Computed values

formula	space group	case	functional	remark	γ_surf [J/m^2]
Rh3Sn4	C2/m	(100) surface, 6.3 Å film	DFT-r2SCAN	-	1.54
C14 Be2Re(10-10) surface	-	11.3 Å film	PET-OMat-S (machine-learned potential)	-	3.54
potassium lutetium oxide KLuO2	R-3m	(11-20) slab, 8.4 Å film	r²SCAN+D3(BJ)-ATM	-	1.47
calcium copper oxide CaCuO2	Cmcm	(001) slab, 7.7 Å film	DFT-HSE06	doubtful: it includes the strain energy of another functional's geometry	0.77
Ag-Cu-Al compound Ag4CuAl3	P2/m	(110) slab, 9.8 Å film	DFT-r2SCAN	-	0.86
Zr-Fe-Pt compound Zr5FePt2	Pbam	(010) slab, 10.3 Å film	DFT-HSE06	doubtful: it includes the strain energy of another functional's geometry	1.78
MgBe2P2	P-3m1	(11-20) surface, 12.7 Å film	DFT-PBEsol	-	1.00
Pd-Au-In compound PdAu4In	C2/m	(100) slab, 8.7 Å film	r²SCAN+SOC	doubtful: it includes the strain energy of another functional's geometry	1.08
scandium antimonide Sc2Sb	P4/nmm	(101) slab, 14.7 Å film	DFT-PBEsol	-	1.59
Zr2N2O(100) surface	I4/mmm	6.0 Å film	DFT-r2SCAN	-	1.17
potassium barium antimonide KBaSb	F-43m	(110) slab, 8.6 Å film	DFT-r2SCAN	-	0.38
Rh-Cu-In compound RhCu2In	I-4m2	(100) slab, 5.8 Å film	DFT-PBEsol	-	1.62
Ca5LaN4	C2/m	(010) surface, 3.6 Å film	DFT-HSE06	doubtful: it includes the strain energy of another functional's geometry	0.79
Nb-Co-Ni compound NbCo2Ni	R-3m	(0001) slab, 6.2 Å film	PBEsol+SOC	-	3.08
magnesium gallium germanide Mg2GaGe	P21/m	(010) slab, 4.0 Å film	DFT-r2SCAN	-	0.70
manganese palladium phosphide MnPdP	P4/nmm	(100) slab, 7.3 Å film	PET-OMat-S (machine-learned potential)	-	1.33
MgPb3S3Se(010) surface	Cm	10.2 Å film	r²SCAN+rVV10	-	0.60
Rh3Co4	R3m	(11-20) surface, 3.9 Å film	DFT-r2SCAN	doubtful	2.37
V-Al compound V2Al3	P4132	(110) slab, 9.4 Å film	PET-OMat-S (machine-learned potential)	-	1.96
Rb4GaI5	I4	(110) surface, 15.9 Å film	MS-PBEl	doubtful: it includes the strain energy of another functional's geometry	0.10
PdNiCu2	R-3m	(11-20) surface, 7.8 Å film	SevenNet-l3i5 (machine-learned potential)	-	1.61
iridium gallium germanide IrGaGe2	Cmcm	(110) slab, 3.6 Å film	r²SCAN+SOC	-	0.91
Mn-Fe compound MnFe4	I4/mmm	(001) slab, 7.0 Å film	DFT-PBEsol	-	3.01
Ca2PN3(001) surface	Cmce	16.8 Å film	DFT-r2SCAN	-	1.27
RhAl8	I4/mmm	(100) surface, 12.6 Å film	DFT-r2SCAN	-	1.10
Ag-Al compound Ag2Al	P21/m	(010) slab, 8.9 Å film	PET-OMat-S (machine-learned potential)	-	0.88
rubidium gold silicide RbAu3Si	R3m	(11-20) slab, 6.8 Å film	DFT-PBEsol	-	0.63
Mg-Sc-Rh compound Mg4Sc5Rh	P4/mmm	(101) slab, 9.6 Å film	DFT-HSE06	doubtful: it includes the strain energy of another functional's geometry	1.27
MgCdSeTe(010) surface	Cc	17.6 Å film	DFT (LDA)	doubtful: it includes the strain energy of another functional's geometry	0.40
Ta-Nb-V compound Ta3NbV	C2/m	(100) slab, 6.6 Å film	DFT-HSE06	doubtful: it includes the strain energy of another functional's geometry	2.82
YAuO2	R-3m	(11-20) surface, 12.4 Å film	DFT-PBEsol	-	0.99
VCr2Mn	I4/mmm	(100) surface, 4.0 Å film	DFT-HSE06	doubtful: it includes the strain energy of another functional's geometry	3.57